the (100) orthorhombic AsCa2MgSb surface [Cmc21, no. 36] (6.6 Å film) was studied in DFT (r2SCAN), where its E_vac − E_VBM equals 3.93 eV. rhombohedral Mg2Pd3Sn2 [R3m, no. 160] was studied in HISS, where its electronic density of states near the Fermi level (within about 0.4 eV) equals 0.308 states/eV per atom. The (111) surface of Rb2ZrBr6 [Fm-3m] (18.4 Å film) was studied in DFT (PBEsol), where its E_vac − E_VBM equals 6.27 eV. Within DFT (r2SCAN), a neutral rhodium vacancy defect in rhombohedral Ca2Rh3Zn [R-3m, no. 166] (24-atom cell, from the pure elements) is found to have an E_form of 1.41 eV. A neutral cadmium vacancy defect in rhombohedral CdMgS6Zn4 [R3, no. 146] (48-atom cell) was studied in vdW-DF-C09 (remark: doubtful: the moment doesn't fit the electron count, so bands are partly filled on this k-mesh), where its calculated largest energy gap near the Fermi level equals 2.125 eV and its calculated HOMO-LUMO gap equals 0.000 eV. monoclinic Ga2Hf3Ni4Sb2Zr [C2, no. 5] was studied in DFT (PBEsol), where its hole effective mass (harmonic mean over directions) equals 0.634 m0 and its mixing energy relative to Zr2Ni2GaSb and Hf2Ni2GaSb in the I-42d structure equals 0.250 meV/atom. Sn2Si6C5Ge3 [Pm] was studied in hybrid DFT (HSE06), where its electronic density of states near the Fermi level (within about 0.4 eV) equals 0.125 states/eV per atom. Within PBEsol+DMFT, vanadium-site tantalum in a sheet of HfS6VZr (1 in 4) is found to have a maximum PM-phase persistent d-shell moment of 1.357 Bohr magnetons and a max. instantaneous d moment of 2.010 Bohr magnetons.